MEAM (force field) predicts that CrNi₅ (P-62m) has a volume of 11.1 Å3/atom.